DFT-r2SCAN predicts that MgSc₂S₄ (magnesium scandium sulfide) (Pbam) has a K_0 of 78 GPa.